Relaxed structures from a DFT study of a Ga vacancy near the interface of SiO2 on GaN(1-100)

They can include metastable forms and reference structures, such as a clean host or a free molecule. Learned potentials proposed many of the starting structures, and made any amorphous part.

A periodic cell (Ga79H4N80O70Si35, charge -1, net moment 2 μB), relaxed in HSE06:
268
Lattice="12.7344 0 0 0 10.3688 0 -0.7418 0.9081 25.2844" pbc="T T T"
N 10.879 4.699 0.405
Ga 10.9 2.726 0.602
N 4.57 4.834 0.627
Ga 1.386 8.042 0.609
N 10.844 9.888 0.649
N 1.458 10.033 0.603
Ga 1.397 2.79 0.693
N 7.71 4.607 0.696
N 1.387 4.743 0.657
Ga 10.925 7.933 0.657
Ga 7.734 8.014 0.705
Ga 4.588 2.875 0.811
Ga 4.545 8.052 0.809
N 4.618 10.008 0.831
N 7.693 9.984 0.909
Ga 7.728 2.694 0.95
Ga 12.514 0.236 1.508
Ga 12.471 5.418 1.463
N 12.504 2.182 1.571
Ga 9.335 5.357 1.555
Ga 2.954 5.472 1.591
N 9.337 7.308 1.63
N 12.542 7.375 1.578
Ga 9.343 0.21 1.732
Ga 2.981 0.279 1.699
N 2.978 2.228 1.681
N 9.399 2.154 1.729
Ga 6.166 5.42 1.653
N 2.915 7.416 1.668
N 6.154 7.364 1.686
Ga 6.143 0.265 1.844
N 6.109 2.204 1.837
N 12.477 4.781 3.305
Ga 12.513 2.826 3.424
N 2.959 4.801 3.414
N 9.336 4.77 3.419
Ga 12.523 7.995 3.422
N 12.52 9.961 3.372
Ga 2.954 2.845 3.51
Ga 9.37 2.819 3.531
N 6.147 4.799 3.487
Ga 2.927 8.018 3.503
Ga 6.158 7.991 3.526
Ga 9.349 7.962 3.475
N 9.347 9.923 3.528
N 2.963 9.971 3.496
Ga 6.14 2.848 3.617
N 6.147 9.94 3.611
Ga 1.348 0.241 4.376
Ga 10.962 0.218 4.388
N 1.355 2.18 4.366
N 7.769 2.183 4.45
N 10.959 2.174 4.411
Ga 1.332 5.405 4.359
Ga 4.512 5.448 4.37
Ga 7.761 5.413 4.401
Ga 10.951 5.401 4.357
N 1.347 7.372 4.394
N 4.533 7.382 4.42
N 7.758 7.359 4.425
N 10.952 7.358 4.389
Ga 4.534 0.237 4.458
Ga 7.767 0.223 4.46
N 4.53 2.186 4.454
N 1.242 4.746 6.09
N 4.772 4.703 6.125
Ga 10.953 2.833 6.243
Ga 1.363 2.885 6.215
N 7.764 4.78 6.239
N 10.91 4.782 6.204
Ga 1.333 7.981 6.23
Ga 10.955 7.992 6.24
N 10.949 9.949 6.223
N 1.361 9.952 6.208
Ga 4.527 2.792 6.292
Ga 7.764 2.825 6.28
Ga 4.58 8.008 6.255
Ga 7.765 8.004 6.265
N 4.552 9.963 6.273
N 7.761 9.954 6.279
N 2.938 2.175 7.147
Ga -0.165 5.397 7.127
N 6.165 2.18 7.17
N 9.357 2.186 7.183
N 12.518 2.171 7.157
Ga 6.194 5.434 7.2
Ga 9.364 5.412 7.162
N -0.21 7.365 7.207
N 6.156 7.374 7.18
N 9.362 7.367 7.163
N 2.955 7.624 7.222
Ga -0.204 10.598 7.158
Ga 2.937 10.596 7.169
Ga 6.155 10.598 7.171
Ga 9.369 10.6 7.159
Ga -0.213 2.833 8.972
Ga 6.165 2.836 8.998
Ga 9.35 2.83 9.021
Ga 2.96 2.902 8.951
N -0.218 4.786 8.989
N 6.186 4.788 9.014
N 9.357 4.781 9.006
Ga 6.142 8.013 9.023
Ga 9.376 8.01 8.992
N -0.201 9.952 8.991
N 2.96 9.963 9.004
N 6.15 9.959 8.991
N 9.357 9.967 8.992
N 2.98 4.776 9.078
Ga -0.172 8.003 9.055
Ga 2.959 8.011 9.123
N 1.371 2.168 9.855
N 4.573 2.177 9.864
N 10.938 2.195 9.939
Ga 1.414 5.431 9.871
Ga 4.535 5.423 9.871
Ga 7.778 5.401 9.949
Ga 10.949 5.405 9.943
N 7.77 7.356 9.869
Ga 1.38 10.587 9.933
Ga 4.553 10.6 9.91
Ga 7.743 10.622 9.874
Ga 10.955 10.606 9.904
N 7.748 2.208 9.954
N 4.565 7.388 10.002
N 10.956 7.362 9.953
N 1.394 7.392 10.094
Ga 1.385 2.884 11.617
Ga 7.779 8.034 11.649
Ga 4.555 2.859 11.651
N 1.351 4.842 11.727
N 4.594 4.809 11.708
N 4.538 9.957 11.732
N 7.727 9.979 11.675
N 10.955 9.951 11.723
Ga 7.72 2.833 11.813
Ga 10.949 2.848 11.769
N 7.798 4.775 11.81
N 10.91 4.796 11.805
Ga 10.963 8.003 11.769
N 1.39 9.928 11.761
Ga 4.587 8.021 11.855
Ga 1.41 8.006 12.01
N 2.954 2.233 12.512
N -0.156 2.148 12.61
N 9.346 2.145 12.637
Ga 2.989 5.401 12.636
N 6.264 7.336 12.623
Ga 9.333 10.582 12.585
N 6.098 2.142 12.725
Ga -0.207 5.366 12.748
Ga 6.16 5.375 12.67
N 9.328 7.423 12.655
Ga -0.194 10.547 12.686
Ga 6.137 10.549 12.663
Ga 2.964 10.621 12.709
Ga 9.353 5.439 12.808
N -0.243 7.324 12.912
N 3.11 7.367 13.108
H 9.376 2.416 13.62
Si 2.899 2.868 14.149
Si 0.045 2.765 14.234
O 6.022 4.403 14.204
O 2.89 4.452 14.153
O 6.105 9.543 14.192
O 9.172 9.778 14.185
H 2.888 10.295 14.195
Si 5.761 2.837 14.324
O -0.199 4.34 14.258
Si 6.383 7.974 14.259
Si 9.224 8.185 14.254
O -0.228 9.618 14.266
Si 12.15 8.081 14.506
O 9.457 5.05 14.596
O 1.514 2.31 14.778
O 4.275 2.361 14.813
Si 3.641 7.479 14.872
O 7.838 7.615 14.9
O 10.609 7.763 14.946
O 5.221 7.088 14.954
O 11.664 1.93 15.055
O 6.661 2.147 15.445
O 3.686 8.911 15.68
O 2.859 6.45 15.84
O 0.164 7.394 15.756
Si 9.355 4.72 16.16
O 7.899 4.14 16.518
Si 11.369 2.308 16.588
O 10.38 3.55 16.594
Si 7.259 2.712 16.824
O 8.235 1.494 17.163
O 0.026 2.732 17.275
O 9.603 5.876 17.261
Si 3.897 9.159 17.28
O 10.772 1.048 17.399
Si 0.098 7.588 17.371
Si 2.789 6.418 17.465
O 0.398 9.162 17.59
O 2.796 10.29 17.649
O 1.249 6.59 17.925
O 3.632 7.708 17.964
O 5.283 9.628 18.004
O 6.286 2.974 18.07
Si 9.366 1.096 18.196
O 3.417 5.1 18.151
O 11.486 7.284 18.187
Si 1.444 9.987 18.483
Si 10.118 6.549 18.626
Si 0.436 2.506 18.815
O 9.042 10.044 18.808
O 0.82 0.968 19.062
O 1.652 3.462 19.119
O 8.948 7.534 19.139
O 9.43 2.252 19.327
Si 3.102 4.041 19.342
O 4.155 2.832 19.405
Si 5.738 2.575 19.522
Si 5.629 9.86 19.596
O 1.847 9.011 19.679
O 6.04 1.032 19.831
O 11.966 2.938 19.777
Si 8.56 8.921 19.841
O 10.431 5.619 19.938
O 6.945 9.002 20.04
Si 10.604 2.403 20.433
O 4.316 9.581 20.522
O 6.399 3.422 20.74
O 3.111 4.708 20.802
Si 2.923 8.793 20.841
O 3.334 7.257 20.928
O 10.891 0.921 20.967
O 8.163 5.333 21.155
O 5.476 5.815 21.225
O 9.423 9.114 21.214
Si 9.764 5.091 21.326
O 10.095 3.511 21.482
Si 6.693 4.789 21.545
Si 3.88 5.898 21.534
O 12.057 9 21.779
Si 10.712 9.922 21.801
O 2.06 9.169 22.141
O 10.342 5.772 22.708
Si 0.582 9.302 22.793
O 3.479 5.796 23.107
O 0.314 10.885 23.119
O 6.704 4.674 23.165
O 10.52 10.431 23.313
O 8.204 11.042 23.833
O 2.626 0.895 23.854
O 8.261 6.603 23.935
O 5.424 11.074 23.895
Si 9.864 6.464 24.107
O 5.626 6.808 24.123
O 0.553 8.439 24.15
Si 9.736 1.034 24.298
Si 1.093 1.291 24.273
Si 6.897 5.848 24.255
O 10.077 2.596 24.37
O 0.785 2.852 24.37
Si 4.037 6.618 24.373
O 10.422 7.924 24.371
Si 4.028 1.301 24.512
O 3.484 8.098 24.521
H 7.03 8.726 24.474
Si 6.855 1.168 24.556
O 4.075 2.893 24.552
O 6.946 2.739 24.67
H 0.681 5.98 24.975

A periodic cell (Ga79H4N80O70Si35, charge -2, net moment 1 μB), relaxed in HSE06:
268
Lattice="12.7344 0 0 0 10.3688 0 -0.7418 0.9081 25.2844" pbc="T T T"
N 10.885 4.702 0.4
Ga 10.904 2.728 0.609
N 4.577 4.835 0.622
Ga 1.393 8.039 0.619
N 1.463 10.031 0.604
Ga 1.403 2.791 0.701
N 7.721 4.608 0.684
N 1.396 4.743 0.661
Ga 10.928 7.932 0.664
Ga 7.738 8.014 0.708
N 10.846 9.888 0.65
Ga 4.595 2.875 0.82
Ga 4.55 8.051 0.814
N 4.622 10.009 0.832
N 7.697 9.985 0.909
Ga 7.73 2.697 0.959
Ga 12.519 0.236 1.516
Ga 12.48 5.415 1.471
N 12.508 2.182 1.573
Ga 9.339 5.355 1.563
Ga 2.966 5.466 1.611
N 9.342 7.307 1.63
N 12.547 7.374 1.577
Ga 9.345 0.21 1.74
Ga 2.987 0.279 1.71
N 2.982 2.226 1.681
N 9.403 2.154 1.731
Ga 6.174 5.42 1.657
N 2.921 7.413 1.666
N 6.161 7.367 1.679
N 6.114 2.202 1.84
Ga 6.145 0.265 1.854
N 12.483 4.78 3.304
Ga 12.521 2.827 3.433
N 2.972 4.797 3.42
N 9.347 4.769 3.418
Ga 12.53 7.99 3.428
N 12.522 9.956 3.373
Ga 2.965 2.845 3.52
Ga 9.37 2.819 3.538
N 6.166 4.798 3.459
Ga 2.943 8.006 3.511
Ga 6.158 7.981 3.531
Ga 9.351 7.957 3.483
N 9.35 9.92 3.53
N 2.966 9.962 3.498
Ga 6.133 2.859 3.629
N 6.151 9.934 3.612
Ga 1.355 0.237 4.379
Ga 10.965 0.217 4.391
N 1.358 2.174 4.365
N 7.771 2.18 4.449
N 10.962 2.172 4.412
Ga 1.353 5.396 4.371
Ga 4.535 5.41 4.45
Ga 7.756 5.4 4.408
Ga 10.958 5.395 4.363
N 1.353 7.367 4.395
N 4.542 7.373 4.412
N 7.763 7.353 4.423
N 10.958 7.355 4.39
Ga 4.537 0.238 4.47
Ga 7.766 0.222 4.465
N 4.53 2.175 4.453
N 1.206 4.731 6.086
Ga 10.954 2.834 6.247
Ga 1.375 2.883 6.221
N 4.702 4.744 6.163
N 7.79 4.779 6.242
N 10.908 4.78 6.21
Ga 1.335 7.976 6.231
Ga 10.956 7.989 6.242
N 1.362 9.947 6.209
N 10.949 9.946 6.224
Ga 7.755 2.833 6.282
Ga 4.533 2.895 6.282
Ga 4.584 7.977 6.252
Ga 7.76 7.993 6.267
N 4.551 9.942 6.274
N 7.762 9.947 6.279
N 2.946 2.17 7.142
Ga -0.173 5.391 7.13
Ga 6.133 5.393 7.139
N 6.164 2.17 7.169
N 9.357 2.181 7.182
N 12.517 2.164 7.16
Ga 9.358 5.408 7.158
N -0.21 7.362 7.21
N 6.163 7.363 7.176
N 9.366 7.367 7.164
N 2.953 7.624 7.222
Ga -0.202 10.596 7.156
Ga 2.947 10.603 7.162
Ga 6.146 10.6 7.164
Ga 9.364 10.599 7.156
Ga 2.957 2.9 8.937
Ga -0.215 2.829 8.97
Ga 6.159 2.835 8.983
Ga 9.344 2.828 9.015
N -0.228 4.782 8.998
N 6.181 4.784 9.004
N 9.355 4.777 9.01
Ga 6.14 7.999 9.005
Ga 9.371 8.007 8.988
N -0.206 9.947 8.992
N 6.147 9.949 8.989
N 2.956 9.956 9.004
N 9.354 9.963 8.993
N 2.953 4.755 9.135
Ga -0.176 7.999 9.053
Ga 2.957 8.004 9.118
N 1.363 2.16 9.858
N 4.571 2.169 9.862
N 10.933 2.193 9.942
Ga 1.399 5.425 9.886
Ga 4.53 5.411 9.85
Ga 7.762 5.395 9.929
Ga 10.94 5.401 9.943
N 7.768 7.353 9.868
Ga 1.379 10.583 9.927
Ga 4.551 10.596 9.9
Ga 7.735 10.619 9.866
Ga 10.951 10.605 9.899
N 7.744 2.204 9.953
N 4.562 7.38 9.999
N 10.952 7.36 9.956
N 1.388 7.39 10.1
Ga 1.383 2.886 11.61
Ga 4.55 2.862 11.636
Ga 7.774 8.032 11.641
N 1.334 4.842 11.75
N 4.594 4.811 11.709
N 4.534 9.953 11.73
N 7.722 9.977 11.673
N 10.95 9.951 11.724
Ga 7.715 2.833 11.801
Ga 10.944 2.847 11.766
N 7.794 4.775 11.806
N 10.904 4.795 11.813
Ga 4.585 8.016 11.841
Ga 10.957 8.003 11.765
N 1.386 9.927 11.762
Ga 1.404 8.005 12.003
N 2.952 2.236 12.512
N -0.16 2.149 12.613
N 9.34 2.145 12.637
Ga 2.986 5.396 12.628
N 6.261 7.335 12.624
Ga 9.326 10.582 12.578
N 6.094 2.141 12.721
Ga 6.157 5.372 12.662
N 9.323 7.424 12.656
Ga -0.198 10.548 12.681
Ga 6.132 10.548 12.655
Ga 2.962 10.622 12.702
Ga -0.219 5.365 12.759
Ga 9.343 5.439 12.8
N -0.251 7.327 12.916
N 3.108 7.366 13.108
H 9.367 2.415 13.618
Si 2.9 2.871 14.145
Si 0.044 2.765 14.233
O 6.027 4.404 14.206
O 2.896 4.455 14.156
Si 9.219 8.188 14.25
O 6.101 9.546 14.191
O 9.169 9.781 14.184
H 2.886 10.303 14.19
Si 5.76 2.838 14.315
O -0.213 4.338 14.274
Si 6.379 7.976 14.254
O -0.235 9.624 14.269
Si 12.143 8.087 14.502
O 9.451 5.058 14.598
O 1.514 2.317 14.781
O 4.276 2.363 14.814
Si 3.638 7.479 14.861
O 7.834 7.621 14.903
O 5.218 7.095 14.96
O 10.603 7.769 14.951
O 11.668 1.927 15.062
O 6.662 2.15 15.44
O 3.678 8.911 15.678
O 2.856 6.455 15.838
O 0.158 7.401 15.756
Si 9.353 4.725 16.157
O 7.898 4.146 16.526
Si 11.369 2.315 16.588
O 10.377 3.553 16.595
Si 7.255 2.717 16.817
O 8.232 1.501 17.167
O 0.023 2.743 17.281
O 9.604 5.879 17.264
Si 3.897 9.159 17.274
O 10.772 1.057 17.406
Si 0.096 7.595 17.367
Si 2.786 6.423 17.46
O 0.398 9.168 17.592
O 2.799 10.293 17.65
O 1.246 6.597 17.924
O 3.63 7.71 17.963
O 5.282 9.627 18
O 6.276 2.976 18.06
O 3.412 5.104 18.149
Si 9.365 1.105 18.198
O 11.486 7.291 18.189
Si 1.446 9.991 18.483
Si 10.119 6.553 18.626
Si 0.435 2.511 18.818
O 9.041 10.051 18.808
O 0.823 0.973 19.061
O 1.649 3.468 19.126
O 8.949 7.54 19.139
O 9.428 2.259 19.331
Si 3.101 4.048 19.344
O 4.152 2.838 19.405
Si 5.736 2.58 19.516
Si 5.628 9.864 19.591
O 1.849 9.015 19.678
O 6.038 1.036 19.822
O 11.966 2.941 19.782
Si 8.562 8.927 19.841
O 10.434 5.624 19.938
O 6.946 9.008 20.037
Si 10.602 2.407 20.437
O 4.316 9.588 20.519
O 6.402 3.427 20.728
O 3.111 4.717 20.801
Si 2.924 8.796 20.842
O 3.341 7.262 20.922
O 10.89 0.923 20.963
O 8.166 5.336 21.145
O 5.478 5.816 21.216
O 9.425 9.118 21.212
Si 9.767 5.099 21.329
O 10.096 3.517 21.483
Si 6.696 4.792 21.542
Si 3.884 5.905 21.536
O 12.06 9.007 21.78
Si 10.714 9.926 21.806
O 2.06 9.171 22.139
O 10.351 5.78 22.703
Si 0.584 9.307 22.8
O 3.479 5.804 23.104
O 0.32 10.89 23.119
O 6.709 4.669 23.156
O 10.521 10.44 23.312
O 8.206 11.048 23.831
O 2.63 0.898 23.853
O 8.266 6.596 23.913
O 5.427 11.081 23.895
Si 9.868 6.466 24.11
O 5.632 6.8 24.104
O 0.556 8.443 24.151
Si 9.736 1.038 24.306
Si 1.098 1.293 24.281
Si 6.904 5.844 24.251
O 10.079 2.6 24.371
O 0.785 2.853 24.372
Si 4.045 6.619 24.377
O 10.417 7.931 24.367
Si 4.03 1.304 24.52
O 3.499 8.103 24.516
H 7.044 8.724 24.476
Si 6.858 1.173 24.562
O 4.075 2.896 24.553
O 6.951 2.744 24.672
H 0.693 5.98 24.98

A periodic cell (Ga79H4N80O70Si35, charge -3), relaxed in HSE06:
268
Lattice="12.7344 0 0 0 10.3688 0 -0.7418 0.9081 25.2844" pbc="T T T"
N 10.883 4.704 0.397
Ga 10.904 2.73 0.614
N 4.577 4.836 0.621
Ga 1.393 8.04 0.628
N 10.843 9.891 0.649
N 1.462 10.033 0.603
Ga 1.402 2.792 0.707
N 7.721 4.61 0.682
N 1.395 4.743 0.662
Ga 10.927 7.934 0.673
Ga 7.735 8.016 0.717
Ga 4.595 2.876 0.825
Ga 4.549 8.051 0.824
N 4.622 10.011 0.831
N 7.696 9.988 0.907
Ga 7.729 2.699 0.964
Ga 12.518 0.236 1.524
Ga 12.482 5.418 1.479
N 12.506 2.183 1.572
Ga 9.338 5.357 1.572
Ga 2.965 5.467 1.621
N 9.34 7.309 1.631
N 12.545 7.376 1.578
Ga 9.342 0.212 1.746
Ga 2.986 0.277 1.719
N 2.982 2.225 1.677
N 9.402 2.156 1.732
Ga 6.173 5.424 1.665
N 2.92 7.413 1.666
N 6.16 7.369 1.682
N 6.114 2.204 1.84
Ga 6.144 0.266 1.859
N 12.479 4.78 3.301
Ga 12.523 2.83 3.441
N 2.971 4.792 3.42
N 9.346 4.767 3.419
Ga 12.538 7.986 3.444
N 12.518 9.953 3.369
Ga 2.965 2.842 3.525
Ga 9.369 2.819 3.545
N 6.167 4.798 3.457
Ga 2.942 7.997 3.527
Ga 6.147 7.978 3.549
Ga 9.348 7.957 3.491
N 9.349 9.92 3.53
N 2.965 9.954 3.496
Ga 6.128 2.861 3.636
N 6.153 9.93 3.608
Ga 1.353 0.228 4.387
Ga 10.966 0.214 4.396
N 1.358 2.165 4.354
N 4.529 2.164 4.442
N 7.769 2.178 4.449
N 10.962 2.171 4.412
Ga 1.357 5.399 4.384
Ga 7.752 5.398 4.414
Ga 10.96 5.394 4.369
N 1.351 7.362 4.401
N 4.54 7.368 4.418
N 7.762 7.351 4.423
N 10.955 7.353 4.388
Ga 4.537 0.228 4.477
Ga 7.762 0.219 4.47
Ga 4.529 5.412 4.464
N 1.173 4.687 6.067
N 4.734 4.696 6.144
Ga 1.376 2.852 6.223
N 7.792 4.777 6.244
N 10.905 4.78 6.211
Ga 10.966 7.985 6.246
N 10.944 9.942 6.223
N 1.344 9.954 6.198
Ga 7.75 2.833 6.286
Ga 10.957 2.835 6.25
Ga 4.531 2.862 6.284
Ga 1.411 7.953 6.28
Ga 4.502 7.953 6.303
Ga 7.747 7.988 6.272
N 4.568 9.949 6.266
N 7.764 9.942 6.279
N 2.946 2.139 7.141
Ga -0.163 5.394 7.127
Ga 6.122 5.394 7.137
N 6.172 2.159 7.175
N 9.357 2.178 7.181
N 12.508 2.155 7.164
Ga 9.358 5.411 7.157
N -0.21 7.357 7.205
N 6.157 7.357 7.172
N 9.365 7.367 7.162
N 2.948 7.539 7.22
Ga 2.947 10.545 7.164
Ga -0.199 10.586 7.152
Ga 6.142 10.589 7.162
Ga 9.363 10.595 7.154
Ga 2.957 2.862 8.936
Ga -0.215 2.826 8.967
Ga 6.158 2.831 8.98
Ga 9.344 2.825 9.012
N -0.227 4.778 8.998
N 6.18 4.779 9.004
N 9.354 4.775 9.011
Ga -0.167 7.989 9.043
Ga 2.958 7.989 9.018
Ga 6.13 7.989 8.997
Ga 9.37 8.004 8.983
N -0.208 9.939 8.993
N 6.149 9.941 8.992
N 2.957 9.97 9.027
N 9.354 9.962 8.994
N 2.954 4.697 9.186
Ga 4.522 5.412 9.839
N 1.351 2.149 9.862
N 4.583 2.157 9.867
N 10.93 2.19 9.943
Ga 1.407 5.427 9.873
Ga 7.759 5.395 9.922
Ga 10.942 5.401 9.936
N 7.768 7.351 9.868
Ga 1.382 10.574 9.924
Ga 4.548 10.586 9.899
Ga 7.731 10.615 9.861
Ga 10.954 10.601 9.893
N 7.747 2.201 9.954
N 4.556 7.376 9.993
N 10.95 7.358 9.954
N 1.394 7.385 10.092
Ga 1.384 2.893 11.599
Ga 4.548 2.868 11.626
Ga 7.771 8.032 11.635
N 4.598 4.814 11.712
N 4.536 9.95 11.739
N 7.722 9.976 11.675
N 10.95 9.952 11.723
Ga 7.715 2.832 11.795
Ga 10.944 2.846 11.76
N 1.329 4.845 11.752
N 7.794 4.774 11.806
N 10.903 4.795 11.813
Ga 4.58 8.012 11.82
Ga 10.957 8.004 11.756
N 1.382 9.925 11.769
Ga 1.404 8.001 11.974
N 2.951 2.238 12.509
N 9.34 2.145 12.637
N -0.161 2.151 12.614
Ga 2.986 5.396 12.618
N 6.261 7.338 12.625
Ga 9.326 10.582 12.573
N 6.095 2.143 12.723
Ga 6.158 5.374 12.659
N 9.322 7.425 12.655
Ga -0.197 10.548 12.677
Ga 6.13 10.547 12.653
Ga 2.961 10.62 12.696
Ga -0.219 5.368 12.755
Ga 9.343 5.44 12.791
N -0.253 7.329 12.915
N 3.11 7.365 13.107
H 9.367 2.415 13.618
Si 2.9 2.875 14.137
Si 0.045 2.771 14.226
O 6.036 4.407 14.21
O 2.898 4.459 14.154
Si 6.381 7.98 14.25
Si 9.22 8.189 14.245
O 6.109 9.551 14.198
O 9.174 9.782 14.184
H 2.885 10.322 14.19
Si 5.76 2.842 14.309
O -0.219 4.342 14.277
O -0.246 9.63 14.274
Si 12.139 8.089 14.493
O 9.45 5.061 14.597
O 1.515 2.326 14.783
O 4.276 2.371 14.815
Si 3.639 7.48 14.847
O 7.835 7.624 14.904
O 5.221 7.103 14.966
O 10.601 7.768 14.952
O 11.672 1.933 15.066
O 6.659 2.155 15.442
O 3.672 8.912 15.675
O 2.858 6.459 15.836
O 0.157 7.406 15.753
Si 9.353 4.733 16.153
O 7.9 4.154 16.532
Si 11.372 2.326 16.587
O 10.377 3.562 16.601
Si 7.253 2.726 16.814
O 8.23 1.512 17.172
O 0.024 2.755 17.285
O 9.604 5.885 17.264
Si 3.897 9.16 17.265
O 10.775 1.07 17.41
Si 0.096 7.6 17.36
Si 2.787 6.428 17.453
O 0.398 9.174 17.592
O 2.802 10.296 17.649
O 1.248 6.604 17.921
O 3.631 7.714 17.963
O 5.282 9.63 17.996
O 6.273 2.985 18.059
O 3.409 5.109 18.149
Si 9.366 1.117 18.198
O 11.489 7.296 18.189
Si 1.449 9.995 18.48
Si 10.12 6.56 18.624
Si 0.436 2.517 18.819
O 9.044 10.062 18.808
O 0.827 0.978 19.058
O 1.65 3.473 19.133
O 8.952 7.55 19.136
O 9.428 2.268 19.334
Si 3.1 4.057 19.345
O 4.152 2.846 19.407
Si 5.736 2.587 19.514
Si 5.628 9.869 19.585
O 1.851 9.02 19.677
O 6.036 1.042 19.816
O 11.968 2.944 19.787
Si 8.565 8.936 19.84
O 10.434 5.633 19.938
O 6.947 9.017 20.032
Si 10.603 2.413 20.44
O 4.317 9.595 20.516
O 6.404 3.431 20.726
O 3.111 4.727 20.802
Si 2.925 8.802 20.842
O 3.347 7.269 20.92
O 10.889 0.928 20.961
O 8.166 5.339 21.141
O 5.478 5.818 21.214
O 9.426 9.126 21.211
Si 9.767 5.108 21.331
O 10.099 3.526 21.483
Si 6.697 4.795 21.544
Si 3.886 5.912 21.541
O 12.061 9.014 21.78
Si 10.714 9.933 21.81
O 2.059 9.175 22.136
O 10.352 5.791 22.702
Si 0.585 9.315 22.804
O 3.476 5.813 23.104
O 0.322 10.898 23.117
O 6.711 4.669 23.154
O 10.52 10.45 23.311
O 8.204 11.052 23.827
O 2.63 0.905 23.851
O 8.264 6.594 23.902
O 5.426 11.088 23.892
Si 9.865 6.471 24.116
O 5.631 6.797 24.093
O 0.556 8.449 24.152
Si 9.732 1.042 24.311
Si 1.098 1.297 24.287
Si 6.904 5.844 24.254
O 10.074 2.604 24.369
O 0.783 2.857 24.37
Si 4.046 6.623 24.383
O 10.408 7.939 24.366
Si 4.029 1.308 24.524
O 3.506 8.109 24.515
H 7.041 8.725 24.483
Si 6.857 1.176 24.565
O 4.075 2.9 24.552
O 6.953 2.747 24.673
H 0.693 5.981 24.983
